Computed values

Q: What does GGA-PBEsol give for the band of the antisymmetric Si-H stretch of SiH2 bonded to C and Si (one mode per cell) at the reacting site after the step SiH3CH3(g) → SiH2CH3* + H* (at an adatom and the nearest rest atom (bare Si and bare Si)) on clean Si(111)-2×2 with adatoms (1.5 nm² supercell) (remark: the product may have lower forms)?
A: The harmonic wavenumber is 2118 cm-1.